Relaxed structures from a DFT study of Al on Hf's site in a stack of monoclinic HfO2(010) between Mo(110) electrodes

They can include metastable forms and reference structures, such as a clean host or a free molecule. Learned potentials proposed many of the starting structures, and made any amorphous part.

A periodic cell (AlHf55Mo75O112), relaxed in r2SCAN:
243
Lattice="10.59 0 0 -1.6816 10.0883 0 0.6864 0.2743 29.7696" pbc="T T T"
Mo 3.665 1.606 0.004
Mo 1.245 3.589 0.035
Mo 6.806 7.618 0.022
Mo 9.141 2.892 0.065
Mo 1.394 6.314 0.12
Mo 1.682 8.896 0.076
Mo 8.999 0.203 0.173
Mo 6.682 5.007 0.159
Mo 4.953 0.585 2.141
Mo 7.608 1.234 2.174
Mo -0.205 1.917 2.243
Mo 2.458 2.594 2.2
Mo 5.163 3.264 2.157
Mo 7.911 3.956 2.187
Mo -0.034 4.599 2.208
Mo 2.731 5.293 2.156
Mo 5.398 5.938 2.186
Mo 8.153 6.677 2.213
Mo 0.248 7.26 2.207
Mo 3.016 7.982 2.16
Mo 5.697 8.647 2.174
Mo 8.439 9.339 2.21
Mo 0.54 9.99 2.185
Mo 8.858 0.24 4.422
Mo 0.985 0.913 4.408
Mo 3.698 1.592 4.379
Mo 6.409 2.269 4.381
Mo 9.108 2.933 4.417
Mo 1.24 3.606 4.4
Mo 3.947 4.281 4.377
Mo 6.657 4.962 4.41
Mo 9.371 5.615 4.437
Mo 1.487 6.277 4.387
Mo 4.211 6.97 4.388
Mo 6.93 7.638 4.389
Mo -0.958 8.315 4.445
Mo 1.759 8.981 4.369
Mo 4.464 9.659 4.403
Mo 2.955 7.953 6.544
Mo 4.932 0.553 6.587
Mo 7.644 1.264 6.593
Mo 10.344 1.91 6.637
Mo 2.51 2.613 6.581
Mo 5.189 3.276 6.602
Mo 7.893 3.952 6.649
Mo 0.009 4.623 6.627
Mo 2.708 5.287 6.582
Mo 5.451 5.978 6.618
Mo 0.281 7.325 6.617
Mo 5.681 8.65 6.644
Mo 0.542 10.021 6.623
Mo 8.112 6.626 6.704
Mo 8.394 9.316 6.653
Mo 1.097 0.915 8.705
Mo 6.346 2.255 8.697
Mo 4.02 7.036 8.66
Mo 1.77 8.952 8.718
Mo 8.759 0.199 8.816
Mo 9.159 2.862 8.752
Mo 1.362 3.548 8.759
Mo 3.91 4.349 8.807
Mo 9.489 5.623 8.773
Mo -0.943 8.316 8.822
Mo 4.532 9.713 8.781
Mo 3.792 1.678 8.858
Mo 6.41 5.041 8.915
Mo 7.007 7.637 8.937
Mo 1.397 6.176 8.95
O 3.471 8.566 10.261
O 6.786 3.495 10.392
O 9.378 4.228 10.371
O 0.442 9.178 10.388
O 9.045 1.481 10.522
O 6.705 6.282 10.681
O 3.561 1.449 10.842
O 1.45 6.475 10.985
Hf -0.014 2.671 11.349
Hf 5.006 7.442 11.286
Hf 5.201 2.57 11.435
Hf -0.323 7.419 11.444
Hf 2.642 4.939 11.644
Hf 7.89 4.763 11.765
Hf 2.074 9.761 11.791
Hf 7.44 9.923 11.8
O 5.518 0.768 12.302
O 0.246 0.862 12.295
O 4.411 5.867 12.318
O 9.639 5.841 12.454
O 1.323 3.559 12.638
O 6.028 8.552 12.665
O 8.664 8.49 12.777
O 9.24 3.401 12.864
O 3.951 3.481 12.86
O 6.572 3.492 12.876
O 3.356 8.441 12.949
O 0.735 8.474 12.873
O 8.114 0.862 13.232
O 2.872 0.812 13.308
O 7.128 5.896 13.286
O 1.958 5.822 13.413
Hf 5.356 4.886 13.948
Hf -0.551 9.88 13.898
Hf 4.685 9.867 13.894
Hf 0.155 4.852 13.975
Hf 7.289 7.63 14.316
Hf 2.716 2.625 14.384
Hf 8.002 2.592 14.367
Hf 2.026 7.579 14.414
O 0.984 1.537 14.922
O 5.426 6.686 14.9
O 6.253 1.543 14.957
O 0.149 6.619 14.964
O 8.693 9.015 15.331
O 9.408 3.99 15.368
O 4.094 4.072 15.424
O 3.398 9.046 15.416
O 6.058 9.036 15.4
O 1.449 3.937 15.452
O 6.748 4.004 15.478
O 0.743 9.019 15.473
O 8.933 1.549 15.844
O 3.631 1.58 15.861
O 2.87 6.563 15.936
O 8.09 6.606 15.851
Hf 0.119 2.602 16.496
Hf 5.35 2.628 16.504
Hf -0.702 7.636 16.501
Hf 4.615 7.669 16.496
Hf 8.094 4.849 16.924
Hf 2.014 9.895 16.931
Hf 7.322 9.897 16.909
Al 3.135 5.067 16.96
O 10.759 0.799 17.521
O 4.68 5.918 17.539
O 9.884 5.872 17.537
O 5.426 0.882 17.587
O 6.659 3.45 17.98
O 9.299 3.455 17.995
O 3.965 3.585 17.981
O 0.608 8.476 17.959
O 3.252 8.511 18.044
O 5.896 8.517 17.95
O 8.532 8.481 18.027
O 1.285 3.285 18.06
O 2.812 0.833 18.445
O 8.097 0.837 18.429
O 2.052 5.77 18.36
O 7.254 5.879 18.459
Hf 0.234 4.808 18.997
Hf 5.472 4.856 19.082
Hf -0.617 9.884 19.068
Hf 4.655 9.895 19.076
Hf 2.753 2.627 19.453
Hf 8.079 2.591 19.496
Hf 1.971 7.534 19.455
Hf 7.242 7.63 19.503
O 0.222 6.561 20.103
O 1.045 1.507 20.169
O 6.332 1.54 20.161
O 5.471 6.605 20.151
O 9.514 3.965 20.501
O 3.379 9.001 20.55
O 8.674 9.005 20.524
O 1.572 3.975 20.647
O 4.215 3.971 20.552
O 6.858 3.979 20.629
O 0.739 8.978 20.608
O 6.018 9.013 20.64
O 8.983 1.541 21.001
O 3.669 1.559 21.028
O 2.835 6.571 21.047
O 8.137 6.581 21.017
Hf 0.161 2.595 21.634
Hf -0.685 7.613 21.621
Hf 5.44 2.582 21.652
Hf 4.585 7.619 21.68
Hf 2.877 4.831 22.114
Hf 8.163 4.828 22.074
Hf 2.008 9.879 22.05
Hf 7.308 9.882 22.067
O 5.46 0.834 22.728
O 10.756 0.823 22.7
O 9.95 5.849 22.677
O 4.656 5.854 22.743
O 6.763 3.432 23.133
O 9.397 3.423 23.135
O 1.481 3.461 23.147
O 0.558 8.502 23.131
O 3.2 8.49 23.229
O 5.842 8.481 23.179
O 8.501 8.464 23.167
O 4.122 3.451 23.261
O 8.102 0.783 23.608
O 2.886 0.776 23.67
O 2.029 5.884 23.687
O 7.306 5.866 23.665
Hf 0.221 4.87 24.216
Hf -0.697 9.885 24.222
Hf 4.595 9.895 24.248
Hf 5.549 4.821 24.278
Hf 8.178 2.551 24.635
Hf 2.852 2.545 24.667
Hf 1.859 7.661 24.69
Hf 7.199 7.651 24.669
O 1.092 1.581 25.177
O 0.096 6.639 25.243
O 6.423 1.495 25.362
O 5.422 6.582 25.352
O 9.546 3.988 25.574
O 8.532 9.058 25.643
O 6.954 3.881 25.781
O 4.335 4.029 25.841
O 3.241 9.053 25.769
O 1.635 3.919 25.907
O 0.574 8.977 25.873
O 5.885 8.981 25.89
O 9.254 1.486 26.09
O 3.893 1.669 26.244
O 2.702 6.647 26.325
O 8.004 6.675 26.304
Hf 4.462 7.654 26.787
Hf 0.352 2.552 26.881
Hf 9.744 7.678 26.853
Hf 5.708 2.562 26.971
Hf 8.31 4.82 27.148
Hf 2.983 4.851 27.182
Hf 7.011 10.049 27.206
Hf 1.575 10.142 27.223
O 1.517 1.021 27.616
O 10.053 5.824 27.635
O 7.214 1.307 27.919
O 9.357 3.251 27.931
O 4.546 5.992 28.061
O 6.67 4.096 28.289
O 8.526 9.059 28.311
O 4.96 0.326 28.398
Mo 1.718 1.288 29.643
Mo 10.065 6.013 29.623
Mo 5.043 9.981 29.561
Mo 4.572 4.484 29.669
Mo 4.993 7.294 29.714
Mo -0.284 8.575 29.706
Mo 7.181 2.49 29.753

A periodic cell (AlHf55Mo75O112), relaxed in r2SCAN:
243
Lattice="10.59 0 0 -1.6816 10.0883 0 0.6864 0.2743 29.7696" pbc="T T T"
Mo 3.661 1.611 0.004
Mo 1.241 3.593 0.039
Mo 6.804 7.625 0.024
Mo 9.142 2.899 0.067
Mo 1.393 6.32 0.118
Mo 1.682 8.903 0.073
Mo 8.998 0.209 0.172
Mo 6.678 5.014 0.161
Mo 4.953 0.592 2.139
Mo 7.608 1.243 2.173
Mo -0.206 1.925 2.244
Mo 2.457 2.602 2.199
Mo 5.163 3.27 2.155
Mo 7.911 3.965 2.187
Mo -0.034 4.609 2.206
Mo 2.732 5.301 2.153
Mo 5.397 5.947 2.185
Mo 8.153 6.686 2.212
Mo 0.249 7.269 2.203
Mo 3.015 7.99 2.159
Mo 5.697 8.657 2.174
Mo 8.439 9.348 2.207
Mo 0.539 9.998 2.182
Mo 8.859 0.253 4.421
Mo 0.984 0.923 4.405
Mo 3.697 1.602 4.376
Mo 6.409 2.28 4.378
Mo 9.108 2.946 4.415
Mo 1.241 3.616 4.397
Mo 3.947 4.292 4.372
Mo 6.658 4.973 4.407
Mo 9.371 5.626 4.433
Mo 1.487 6.288 4.383
Mo 4.211 6.981 4.385
Mo 6.93 7.65 4.386
Mo -0.959 8.326 4.442
Mo 1.76 8.992 4.365
Mo 4.465 9.67 4.401
Mo 2.955 7.964 6.54
Mo 4.932 0.566 6.582
Mo 7.648 1.279 6.591
Mo 10.344 1.927 6.639
Mo 2.511 2.625 6.574
Mo 5.19 3.289 6.592
Mo 7.894 3.967 6.645
Mo 0.009 4.636 6.622
Mo 2.71 5.297 6.577
Mo 5.453 5.994 6.61
Mo 0.279 7.337 6.608
Mo 5.681 8.665 6.642
Mo 8.391 9.328 6.648
Mo 0.541 10.033 6.614
Mo 8.111 6.641 6.701
Mo 1.088 0.936 8.69
Mo 6.348 2.269 8.683
Mo 4.026 7.048 8.655
Mo 1.76 8.966 8.701
Mo 8.758 0.22 8.815
Mo 3.788 1.688 8.845
Mo 9.159 2.893 8.757
Mo 1.367 3.563 8.765
Mo 3.914 4.368 8.786
Mo 9.493 5.639 8.766
Mo -0.946 8.339 8.819
Mo 4.538 9.728 8.777
Mo 6.408 5.055 8.909
Mo 1.399 6.19 8.937
Mo 7.009 7.652 8.935
O 3.475 8.575 10.251
O 6.803 3.509 10.378
O 9.409 4.269 10.394
O 0.46 9.169 10.405
O 9.047 1.5 10.53
O 6.706 6.286 10.669
O 3.574 1.438 10.831
O 1.447 6.486 10.962
Hf 0.004 2.67 11.327
Hf 5.009 7.445 11.293
Hf 5.228 2.545 11.418
Hf -0.315 7.427 11.419
Hf 2.64 4.941 11.653
Hf 7.894 4.754 11.759
Hf 2.101 9.755 11.756
Hf 7.459 9.924 11.792
O 5.545 0.756 12.295
O 0.274 0.87 12.286
O 4.397 5.878 12.333
O 9.664 5.901 12.559
O 3.924 3.475 12.738
O 1.307 3.565 12.679
O 6.056 8.546 12.654
O 8.689 8.508 12.773
O 9.253 3.426 12.864
O 6.589 3.473 12.861
O 3.396 8.433 12.905
O 0.739 8.464 12.881
O 8.157 0.855 13.234
O 7.15 5.901 13.242
O 2.915 0.787 13.311
O 1.888 5.868 13.374
Hf 0.14 4.822 13.922
Hf 5.393 4.864 13.932
Hf -0.543 9.897 13.895
Hf 4.727 9.863 13.917
Hf 7.316 7.615 14.307
Hf 2.809 2.582 14.368
Hf 8.029 2.578 14.387
Hf 2.089 7.671 14.352
O 1.018 1.574 14.914
O 5.513 6.643 14.914
O 6.309 1.511 14.959
O 4.25 3.839 15.237
O 8.729 9.003 15.331
O 9.489 3.949 15.382
O 0.495 6.362 15.403
O 0.745 8.95 15.446
O 3.418 9.031 15.389
O 6.098 9.005 15.399
O 1.535 3.978 15.504
O 6.822 3.997 15.463
O 2.987 6.56 15.791
O 8.216 6.553 15.766
O 3.635 1.512 15.869
O 8.96 1.529 15.86
Hf 0.141 2.551 16.527
Hf 5.36 2.625 16.529
Al 1.848 5.463 16.485
Hf 4.653 7.537 16.545
Hf -0.714 7.641 16.545
Hf 8.123 4.819 16.945
Hf 2.042 9.87 16.936
Hf 7.309 9.873 16.924
O 5.47 0.794 17.542
O 10.771 0.775 17.525
O 4.795 5.904 17.582
O 9.833 5.867 17.622
O 1.312 3.347 18.044
O 6.755 3.434 17.956
O 9.339 3.421 18.021
O 3.247 8.446 18.043
O 0.592 8.485 17.965
O 5.911 8.504 17.966
O 8.532 8.459 18.024
O 4.211 3.299 18.14
O 1.821 5.897 18.206
O 8.112 0.815 18.443
O 2.822 0.805 18.457
O 7.295 5.853 18.471
Hf 5.461 4.807 19.04
Hf 0.176 4.778 19.075
Hf -0.618 9.884 19.092
Hf 4.655 9.867 19.068
Hf 2.792 2.629 19.43
Hf 8.064 2.567 19.505
Hf 1.935 7.561 19.474
Hf 7.23 7.587 19.515
O 1.025 1.512 20.155
O 6.32 1.517 20.155
O 0.211 6.547 20.157
O 5.49 6.571 20.184
O 9.483 3.944 20.539
O 3.363 8.994 20.55
O 8.664 8.984 20.531
O 6.853 3.944 20.643
O 1.554 3.984 20.634
O 4.191 3.994 20.6
O 0.73 8.973 20.615
O 6.007 8.995 20.651
O 8.976 1.521 21.018
O 3.657 1.558 21.037
O 2.837 6.545 21
O 8.127 6.564 21.043
Hf 0.156 2.57 21.644
Hf 5.428 2.58 21.642
Hf -0.708 7.601 21.645
Hf 4.581 7.598 21.665
Hf 2.868 4.819 22.106
Hf 8.139 4.808 22.091
Hf 2.005 9.882 22.059
Hf 7.293 9.863 22.071
O 5.451 0.831 22.731
O 10.758 0.802 22.698
O 9.921 5.838 22.703
O 4.624 5.859 22.771
O 6.746 3.424 23.147
O 9.387 3.405 23.149
O 1.472 3.451 23.145
O 0.543 8.499 23.14
O 3.184 8.486 23.231
O 5.827 8.468 23.185
O 8.485 8.455 23.184
O 4.111 3.443 23.274
O 8.094 0.769 23.618
O 2.877 0.767 23.683
O 2.006 5.883 23.681
O 7.282 5.857 23.679
Hf 0.21 4.86 24.22
Hf -0.71 9.877 24.232
Hf 4.583 9.885 24.244
Hf 5.529 4.817 24.282
Hf 8.164 2.54 24.639
Hf 2.841 2.539 24.668
Hf 7.18 7.643 24.677
Hf 1.846 7.654 24.687
O 1.076 1.578 25.177
O 0.085 6.632 25.252
O 6.412 1.482 25.369
O 5.408 6.576 25.369
O 9.535 3.981 25.583
O 8.517 9.053 25.656
O 6.944 3.869 25.792
O 3.226 9.05 25.775
O 1.626 3.913 25.913
O 4.326 4.024 25.855
O 0.561 8.972 25.878
O 5.871 8.976 25.897
O 9.245 1.479 26.096
O 3.884 1.667 26.247
O 2.69 6.641 26.327
O 7.994 6.669 26.313
Hf 4.446 7.653 26.791
Hf 0.339 2.547 26.881
Hf 9.735 7.67 26.853
Hf 5.699 2.553 26.971
Hf 8.298 4.814 27.149
Hf 2.972 4.848 27.182
Hf 7.004 10.04 27.205
Hf 1.573 10.134 27.219
O 1.517 1.023 27.616
O 10.044 5.816 27.639
O 7.214 1.308 27.925
O 9.346 3.247 27.939
O 4.53 5.997 28.072
O 6.656 4.101 28.298
O 8.524 9.067 28.319
O 4.958 0.336 28.395
Mo 1.717 1.292 29.64
Mo 10.063 6.017 29.623
Mo 5.04 9.988 29.564
Mo 4.575 4.488 29.668
Mo 4.993 7.301 29.715
Mo -0.284 8.578 29.704
Mo 7.184 2.495 29.753

A periodic cell (AlHf55Mo75O112), relaxed in HSE06:
243
Lattice="10.59 0 0 -1.6816 10.0883 0 0.6864 0.2743 29.7696" pbc="T T T"
Mo 3.656 1.607 0.031
Mo 6.474 2.221 0.008
Mo 9.132 2.861 0.077
Mo 1.251 3.567 0.085
Mo 6.802 7.627 0.055
Mo 1.666 8.885 0.122
Mo 9 0.203 0.202
Mo 6.68 4.993 0.18
Mo 1.365 6.323 0.171
Mo 4.948 0.573 2.157
Mo 7.595 1.226 2.182
Mo 2.453 2.573 2.218
Mo 5.154 3.254 2.166
Mo 7.908 3.95 2.185
Mo -0.041 4.581 2.219
Mo 2.725 5.285 2.177
Mo 5.394 5.926 2.191
Mo 8.148 6.673 2.228
Mo 0.238 7.239 2.225
Mo 3.016 7.969 2.172
Mo 5.696 8.639 2.19
Mo 8.428 9.335 2.222
Mo 0.534 9.976 2.199
Mo -0.212 1.905 2.259
Mo 8.855 0.226 4.427
Mo 0.982 0.901 4.406
Mo 3.693 1.581 4.383
Mo 6.411 2.258 4.38
Mo 9.1 2.917 4.417
Mo 1.237 3.593 4.404
Mo 3.942 4.266 4.374
Mo 6.652 4.948 4.405
Mo 9.365 5.593 4.434
Mo 1.488 6.26 4.387
Mo 4.209 6.958 4.386
Mo 6.927 7.626 4.382
Mo 1.755 8.967 4.364
Mo 4.461 9.645 4.407
Mo -0.959 8.306 4.453
Mo 2.952 7.935 6.533
Mo 4.936 0.537 6.574
Mo 7.641 1.249 6.587
Mo 10.342 1.894 6.628
Mo 2.51 2.599 6.574
Mo 5.192 3.255 6.592
Mo 7.897 3.932 6.635
Mo 0.011 4.608 6.608
Mo 2.71 5.274 6.565
Mo 5.453 5.959 6.598
Mo 0.28 7.311 6.598
Mo 5.678 8.634 6.63
Mo 8.395 9.307 6.643
Mo 0.545 10.013 6.624
Mo 8.114 6.604 6.691
Mo 4.013 7.024 8.628
Mo 1.128 0.881 8.699
Mo 6.328 2.25 8.674
Mo 9.168 2.845 8.719
Mo 1.366 3.522 8.715
Mo 9.502 5.603 8.738
Mo 1.771 8.915 8.704
Mo 4.523 9.687 8.744
Mo 8.755 0.183 8.774
Mo 3.806 1.672 8.84
Mo 3.91 4.352 8.767
Mo -0.92 8.285 8.768
Mo 6.395 5.022 8.892
Mo 1.39 6.155 8.926
Mo 7.005 7.617 8.877
O 3.494 8.523 10.213
O 9.356 4.214 10.334
O 0.402 9.203 10.327
O 6.774 3.499 10.361
O 9.057 1.471 10.474
O 6.72 6.261 10.624
O 3.558 1.465 10.813
O 1.433 6.472 10.948
Hf 5.058 7.414 11.22
Hf -0.024 2.68 11.313
Hf 5.192 2.584 11.409
Hf -0.323 7.421 11.41
Hf 2.64 4.956 11.622
Hf 7.889 4.759 11.744
Hf 2.062 9.787 11.775
Hf 7.417 9.94 11.784
O 5.49 0.79 12.297
O 0.208 0.886 12.3
O 4.4 5.896 12.306
O 9.623 5.856 12.42
O 1.305 3.584 12.597
O 5.999 8.56 12.64
O 9.226 3.416 12.845
O 3.938 3.504 12.839
O 0.712 8.488 12.839
O 8.637 8.514 12.762
O 6.56 3.507 12.856
O 3.304 8.494 12.959
O 8.086 0.872 13.209
O 7.104 5.913 13.246
O 2.844 0.826 13.274
O 1.935 5.841 13.382
Hf 5.348 4.899 13.932
Hf -0.566 9.888 13.881
Hf 4.666 9.876 13.879
Hf 0.147 4.86 13.952
Hf 7.277 7.634 14.302
Hf 2.711 2.628 14.372
Hf 7.992 2.597 14.356
Hf 2.013 7.586 14.403
O 1 1.523 14.934
O 5.434 6.686 14.904
O 6.257 1.548 14.957
O 0.144 6.624 14.951
O 8.688 9.014 15.322
O 1.42 3.924 15.396
O 9.398 3.992 15.355
O 4.092 4.071 15.413
O 3.397 9.046 15.422
O 6.053 9.038 15.387
O 6.744 4.006 15.465
O 0.741 9.018 15.458
O 3.64 1.584 15.84
O 8.941 1.553 15.824
O 8.095 6.609 15.831
O 2.878 6.564 15.923
Hf 0.113 2.608 16.483
Hf 5.344 2.639 16.497
Hf -0.707 7.641 16.491
Hf 4.614 7.68 16.491
Hf 8.095 4.859 16.915
Hf 2.013 9.905 16.923
Hf 7.32 9.907 16.9
Al 3.151 5.097 16.986
O 10.741 0.814 17.529
O 9.877 5.883 17.537
O 5.409 0.898 17.595
O 4.681 5.942 17.556
O 5.894 8.535 17.947
O 1.287 3.305 18.047
O 6.659 3.467 17.975
O 9.299 3.471 17.991
O 3.968 3.609 17.982
O 0.605 8.492 17.953
O 3.249 8.528 18.046
O 8.529 8.496 18.021
O 2.798 0.847 18.43
O 8.085 0.851 18.416
O 2.048 5.786 18.358
O 7.251 5.89 18.451
Hf 0.236 4.819 18.995
Hf 5.483 4.866 19.089
Hf -0.616 9.897 19.063
Hf 4.657 9.909 19.074
Hf 2.753 2.633 19.452
Hf 8.083 2.596 19.495
Hf 1.973 7.549 19.461
Hf 7.247 7.636 19.503
O 0.237 6.567 20.112
O 1.06 1.514 20.176
O 6.349 1.545 20.174
O 5.493 6.608 20.169
O 9.523 3.966 20.503
O 8.682 9.006 20.525
O 4.224 3.972 20.559
O 6.867 3.98 20.632
O 0.747 8.981 20.613
O 3.388 9.003 20.556
O 6.026 9.015 20.644
O 1.58 3.974 20.651
O 9.001 1.545 20.995
O 3.689 1.562 21.021
O 2.854 6.577 21.043
O 8.157 6.586 21.011
Hf 0.165 2.599 21.64
Hf -0.68 7.62 21.627
Hf 5.445 2.585 21.659
Hf 4.592 7.625 21.689
Hf 2.885 4.841 22.121
Hf 8.17 4.838 22.079
Hf 2.017 9.889 22.059
Hf 7.317 9.892 22.072
O 10.754 0.834 22.715
O 9.944 5.863 22.698
O 5.456 0.846 22.751
O 4.65 5.865 22.762
O 6.769 3.445 23.142
O 9.402 3.439 23.142
O 0.565 8.511 23.144
O 1.485 3.475 23.16
O 3.207 8.506 23.238
O 5.848 8.495 23.192
O 8.506 8.481 23.173
O 4.126 3.464 23.275
O 8.106 0.793 23.613
O 2.879 0.788 23.667
O 2.023 5.895 23.686
O 7.299 5.879 23.66
Hf 0.229 4.878 24.226
Hf -0.687 9.891 24.233
Hf 5.56 4.83 24.287
Hf 4.609 9.903 24.264
Hf 8.19 2.553 24.649
Hf 2.861 2.546 24.684
Hf 1.876 7.666 24.707
Hf 7.212 7.657 24.686
O 1.11 1.578 25.2
O 0.126 6.64 25.276
O 6.455 1.498 25.39
O 5.45 6.582 25.376
O 9.565 3.98 25.587
O 8.558 9.047 25.659
O 6.969 3.885 25.789
O 3.272 9.035 25.782
O 1.658 3.905 25.938
O 4.349 4.027 25.863
O 0.598 8.984 25.892
O 5.904 8.978 25.914
O 9.258 1.484 26.122
O 3.924 1.655 26.247
O 2.741 6.633 26.322
O 8.036 6.668 26.299
Hf 4.482 7.642 26.811
Hf 0.365 2.539 26.906
Hf 9.757 7.679 26.866
Hf 5.724 2.58 26.988
Hf 8.329 4.819 27.164
Hf 2.997 4.851 27.211
Hf 6.992 10.065 27.25
Hf 1.587 10.154 27.256
O 1.534 1.018 27.646
O 10.052 5.832 27.669
O 7.19 1.296 27.963
O 9.391 3.268 27.954
O 4.547 5.984 28.1
O 6.714 4.079 28.301
O 8.511 9.091 28.363
O 4.95 0.293 28.465
Mo 10.049 6.034 29.637
Mo 5.018 9.977 29.598
Mo 1.721 1.288 29.664
Mo 4.538 4.488 29.715
Mo -0.313 8.556 29.723
Mo 4.994 7.291 29.755
